First-principles data

an extra Y atom in amorphous Si3N4, mean over cells' lowest sites; r2SCAN (remark: not checked against measurements; a learned potential made the glass; the guest binds to a flaw of the glass in some cells); transition level (3+/+) above E<sub>v</sub> 0.83 eV
monoclinic hafnium dioxide [P2<sub>1</sub>/c, monoclinic], pair made of substitutional fluorine on the oxygen site and an interstitial fluorine atom, ground-state configuration in each charge state; r2SCAN (remark: one charge would lose its carrier to a band; not checked against measurements); acceptor level (0/-) above E<sub>v</sub> 4.77 eV; shift per unit pressure of the (0/-1) defect level measured from the valence band edge, E<sub>T</sub> − E<sub>V</sub> 20 meV/GPa; d[E<sub>C</sub> − ε(0/-1)]/dP -15 meV/GPa